DFT results

| formula | case | method | remark | result |
|---|---|---|---|---|
| amorphous HfO2 | one triplet O2 molecule, at one cell's bottleneck, in a ring of 4 Hf and 4 O atoms, centred 1.77 Å from the nearest atom of the undisturbed glass, closest contact O to O 2.09 Å | r²SCAN on r²SCAN+rVV10 geometries | not checked against measurements; a learned potential made the glass; the search can miss sites where the gas takes an electron or reacts; for the intact gas, which may also react with the glass; the gas is partly an ion, which semilocal DFT favours; some of the gas's spin passes to the glass; a lower path may be missing | barrier to permeation (highest point of the easiest path through the glass, relative to the free gas) 4.47 eV; barrier to diffusion (highest point of the easiest path through the glass, relative to the lowest site) 3.05 eV |
| non-crystalline SiO2 of normal mass density from a bond-switching simulation | one Xe atom, at one cell's bottleneck, in a ring of 7 Si and 7 O atoms, centred 2.25 Å from the nearest atom of the undisturbed glass, closest contact Xe to O 2.77 Å | PBE0-D3(BJ) on r²SCAN+rVV10 geometries | not checked against measurements; the glass is a bond-switching model | barrier to permeation (highest point of the easiest path through the glass, relative to the free gas) 2.48 eV; barrier to diffusion (highest point of the easiest path through the glass, relative to the lowest site) 2.45 eV |
| SiBCN (amorphous, 8 at% H, model formula Si28B24N54C8H10) | one Xe atom, at one cell's bottleneck, in a ring of 4 Si, 4 B, 2 C and 6 N atoms, centred 1.2 Å from the nearest atom of the undisturbed glass, closest contact Xe to H 2.65 Å | rev-vdW-DF2 on r²SCAN+rVV10 geometries | not checked against measurements; the glass is a bond-switching model; bonds of the glass change | barrier to permeation (highest point of the easiest path through the glass, relative to the free gas) 3.40 eV; barrier to diffusion (highest point of the easiest path through the glass, relative to the lowest site) 3.94 eV |
| a-GeO2 | one NH3 molecule, at one cell's bottleneck, in a ring of 11 Ge and 11 O atoms, centred 2.21 Å from the nearest atom of the undisturbed glass, closest contact H to O 1.84 Å | PBE0-D3(BJ) on r²SCAN+rVV10 geometries | not checked against measurements; a learned potential made the glass; a lower path may be missing | barrier to permeation (highest point of the easiest path through the glass, relative to the free gas) 0.29 eV; barrier to diffusion (highest point of the easiest path through the glass, relative to the lowest site) 1.38 eV |
| borosilicate glass with four B to 15 Si (modelled as Si30B8O72) | one HF molecule, at one cell's bottleneck, in a ring of 6 Si, 1 B and 7 O atoms, centred 2.13 Å from the nearest atom of the undisturbed glass, closest contact H to O 1.59 Å | r²SCAN on r²SCAN+rVV10 geometries | not checked against measurements; the glass is a bond-switching model; one of the path's saddles is unconfirmed, so the barrier may be too low | barrier to permeation (highest point of the easiest path through the glass, relative to the free gas) 0.12 eV; barrier to diffusion (highest point of the easiest path through the glass, relative to the lowest site) 0.57 eV |
| a-Al3O3N | one Kr atom, at one cell's bottleneck, in a ring of 6 Al, 3 N and 3 O atoms, centred 1.59 Å from the nearest atom of the undisturbed glass, closest contact Kr to Al 2.43 Å | rev-vdW-DF2 on r²SCAN+rVV10 geometries | not checked against measurements; a learned potential made the glass; bonds of the glass change; one of the path's saddles is unconfirmed, so the barrier may be too low; a lower path may be missing | barrier to permeation (highest point of the easiest path through the glass, relative to the free gas) 6.91 eV; barrier to diffusion (highest point of the easiest path through the glass, relative to the lowest site) 5.16 eV |
| a-Hf2Si2O5N2 | one Ar atom, at one cell's bottleneck, in a ring of 2 Hf, 4 Si, 2 N and 4 O atoms, centred 1.83 Å from the nearest atom of the undisturbed glass, closest contact Ar to O 2.43 Å | r²SCAN+rVV10 | not checked against measurements; a learned potential made the glass | barrier to permeation (highest point of the easiest path through the glass, relative to the free gas) 2.96 eV; barrier to diffusion (highest point of the easiest path through the glass, relative to the lowest site) 2.89 eV; zero-point correction to the barrier to permeation 0.04 eV |
| a-SnO2 | one H2 molecule, at one cell's bottleneck, in a ring of 4 Sn and 4 O atoms, centred 1.57 Å from the nearest atom of the undisturbed glass, closest contact H to O 1.82 Å | PBE0-D3(BJ) on r²SCAN+rVV10 geometries | not checked against measurements; a learned potential made the glass; bonds of the glass change; for the intact gas, which may also react with the glass | barrier to permeation (highest point of the easiest path through the glass, relative to the free gas) 1.85 eV; barrier to diffusion (highest point of the easiest path through the glass, relative to the lowest site) 1.79 eV |
| amorphous HfAl2O5 | one Ar atom | r²SCAN+rVV10 | not checked against measurements; a learned potential made the glass; in some cells the top is approximate, as no saddle converged, or one of the path's saddles is unconfirmed, so the barrier may be too low, or a lower path may be missing | barrier to permeation (highest point of the easiest path through the glass, relative to the free gas, median over 5 cells) 5.24 eV; barrier to permeation with zero-point energy (highest point of the easiest path through the glass, relative to the free gas, median over 5 cells) 5.27 eV |
| a-MgAl2O4 | one Ar atom, at one cell's bottleneck, in a ring of 4 Al, 1 Mg and 5 O atoms, centred 1.12 Å from the nearest atom of the undisturbed glass, closest contact Ar to Al 2.24 Å | PBE0-D3(BJ) on r²SCAN+rVV10 geometries | not checked against measurements; a learned potential made the glass; bonds of the glass change; a lower path may be missing | barrier to permeation (highest point of the easiest path through the glass, relative to the free gas) 4.11 eV; barrier to diffusion (highest point of the easiest path through the glass, relative to the lowest site) 3.36 eV |
| a-LaAlO3 | one N2 molecule, at the limiting aperture of a single model cell, centered 1.47 Å from the closest atom of the undeformed glass, with a nearest contact of 2.46 Å from diffusant N to network O | rev-vdW-DF2 on r²SCAN+rVV10 geometries | not checked against measurements; a learned potential made the glass; bonds of the glass change; the gas only turns or shifts at the saddle; one of the path's saddles is unconfirmed, so the barrier may be too low; a lower path may be missing | barrier to permeation (highest point of the easiest path through the glass, relative to the free gas) 2.81 eV; barrier to diffusion (highest point of the easiest path through the glass, relative to the lowest site) 2.12 eV |
| amorphous Sc2O3 | one Ne atom, at one cell's bottleneck, in a ring of 3 Sc and 3 O atoms, centred 1.8 Å from the nearest atom of the undisturbed glass, closest contact Ne to O 2.15 Å | rev-vdW-DF2 on r²SCAN+rVV10 geometries | not checked against measurements; a learned potential made the glass | barrier to permeation (highest point of the easiest path through the glass, relative to the free gas) 3.00 eV; barrier to diffusion (highest point of the easiest path through the glass, relative to the lowest site) 1.75 eV |
| a-SiO_x with x = 1.5 (simulation cell: Si44O66) | one NH3 molecule, at one cell's bottleneck, in a ring of 8 Si and 7 O atoms, centred 1.72 Å from the nearest atom of the undisturbed glass, closest contact H to O 1.90 Å | PBE0-D3(BJ) on r²SCAN+rVV10 geometries | not checked against measurements; the glass is a bond-switching model; for the intact gas, which may also react with the glass | barrier to permeation (highest point of the easiest path through the glass, relative to the free gas) 0.72 eV; barrier to diffusion (highest point of the easiest path through the glass, relative to the lowest site) 1.40 eV |
| a-Y2Si2O7 | one H2O molecule, at one cell's bottleneck, in a ring of 3 Y, 3 Si and 6 O atoms, centred 1.95 Å from the nearest atom of the undisturbed glass, closest contact H to O 1.47 Å | r²SCAN+rVV10 | not checked against measurements; a learned potential made the glass; for the intact gas, which may also react with the glass; a lower path may be missing | barrier to permeation (highest point of the easiest path through the glass, relative to the free gas) 0.88 eV; barrier to diffusion (highest point of the easiest path through the glass, relative to the lowest site) 2.30 eV; zero-point correction to the barrier to permeation 0.11 eV |
| a-CaMgSi2O6 | one H2O molecule, at the limiting aperture of a single model cell, centered 1.51 Å from the closest atom of the undeformed glass, with a nearest contact of 1.24 Å from diffusant H to network O | r²SCAN+rVV10 | not checked against measurements; a learned potential made the glass; bonds of the glass change; for the intact gas, which may also react with the glass; the gas reacts beyond the saddle; a lower path may be missing | barrier to permeation (highest point of the easiest path through the glass, relative to the free gas) 0.69 eV; barrier to diffusion (highest point of the easiest path through the glass, relative to the lowest site) 1.97 eV; zero-point correction to the barrier to permeation 0.08 eV |
| a-GeS2 | one HCl molecule, at one cell's bottleneck, in a ring of 12 Ge and 12 S atoms, centred 2.68 Å from the nearest atom of the undisturbed glass, closest contact H to S 2.26 Å | PBE0-D3(BJ) on r²SCAN+rVV10 geometries | not checked against measurements; a learned potential made the glass; for the intact gas, which may also react with the glass; the top is approximate, as no saddle converged | barrier to permeation (highest point of the easiest path through the glass, relative to the free gas) 0.04 eV; barrier to diffusion (highest point of the easiest path through the glass, relative to the lowest site) 0.50 eV |
| a-As2Se3 | one H2 molecule, at the limiting aperture of a single model cell, centered 2.31 Å from the closest atom of the undeformed glass, with a nearest contact of 2.45 Å from diffusant H to network Se | r²SCAN+rVV10 | not checked against measurements; a learned potential made the glass; a lower path may be missing | barrier to permeation (highest point of the easiest path through the glass, relative to the free gas) 0.52 eV; barrier to diffusion (highest point of the easiest path through the glass, relative to the lowest site) 0.59 eV; zero-point correction to the barrier to permeation 0.09 eV |
| a-La2Si2O7 | one He atom, at one cell's bottleneck, in a ring of 4 La and 4 O atoms, centred 1.65 Å from the nearest atom of the undisturbed glass, closest contact He to O 2.08 Å | PBE0-D3(BJ) on r²SCAN+rVV10 geometries | not checked against measurements; a learned potential made the glass; bonds of the glass change | barrier to permeation (highest point of the easiest path through the glass, relative to the free gas) 0.81 eV; barrier to diffusion (highest point of the easiest path through the glass, relative to the lowest site) 0.71 eV |
| a-Zr2Al2O7 | one H2 molecule, at the limiting aperture of a single model cell, centered 1.78 Å from the closest atom of the undeformed glass, with a nearest contact of 1.82 Å from diffusant H to network O | r²SCAN on r²SCAN+rVV10 geometries | not checked against measurements; a learned potential made the glass; for the intact gas, which may also react with the glass; the gas only turns or shifts at the saddle | barrier to permeation (highest point of the easiest path through the glass, relative to the free gas) 2.38 eV; barrier to diffusion (highest point of the easiest path through the glass, relative to the lowest site) 2.22 eV |
| a-SiO_x with x = 1.75 (simulation cell: Si40O70) | one HF molecule, at the limiting aperture of a single model cell, centered 2.72 Å from the closest atom of the undeformed glass, with a nearest contact of 2.05 Å from diffusant H to network O | r²SCAN on r²SCAN+rVV10 geometries | not checked against measurements; the glass is a bond-switching model | barrier to permeation (highest point of the easiest path through the glass, relative to the free gas) -0.11 eV; barrier to diffusion (highest point of the easiest path through the glass, relative to the lowest site) 0.41 eV |
| a-WO3 | one H2 molecule, at the limiting aperture of a single model cell, centered 3.17 Å from the closest atom of the undeformed glass, with a nearest contact of 3.09 Å from diffusant H to network O | r²SCAN+rVV10 | not checked against measurements; a learned potential made the glass; its cells are open ones, with large voids; a lower path may be missing; the top is approximate, as no saddle converged | barrier to permeation (highest point of the easiest path through the glass, relative to the free gas) -0.05 eV; barrier to diffusion (highest point of the easiest path through the glass, relative to the lowest site) 0.08 eV; zero-point correction to the barrier to permeation 0.03 eV |
| a-TiSi2O6 | one CH4 molecule, at one cell's bottleneck, in a ring of 4 Ti, 4 Si and 8 O atoms, centred 1.79 Å from the nearest atom of the undisturbed glass, closest contact H to O 2.20 Å | r²SCAN on r²SCAN+rVV10 geometries | not checked against measurements; a learned potential made the glass; bonds of the glass change | barrier to permeation (highest point of the easiest path through the glass, relative to the free gas) 2.11 eV; barrier to diffusion (highest point of the easiest path through the glass, relative to the lowest site) 2.18 eV |
| silicon-rich amorphous SiN:H containing 13 at.% hydrogen (modeled as Si52N56H16) | one He atom, at one cell's bottleneck, in a ring of 9 Si and 5 N atoms, centred 1.33 Å from the nearest atom of the undisturbed glass, closest contact He to H 1.87 Å | rev-vdW-DF2 on r²SCAN+rVV10 geometries | not checked against measurements; the glass is a bond-switching model | barrier to permeation (highest point of the easiest path through the glass, relative to the free gas) 1.01 eV; barrier to diffusion (highest point of the easiest path through the glass, relative to the lowest site) 1.04 eV |
| a-GeSe2 | one He atom, at the limiting aperture of a single model cell, centered 2.58 Å from the closest atom of the undeformed glass, with a nearest contact of 2.72 Å from diffusant He to network Se | r²SCAN on r²SCAN+rVV10 geometries | not checked against measurements; a learned potential made the glass | barrier to permeation (highest point of the easiest path through the glass, relative to the free gas) 0.32 eV; barrier to diffusion (highest point of the easiest path through the glass, relative to the lowest site) 0.31 eV |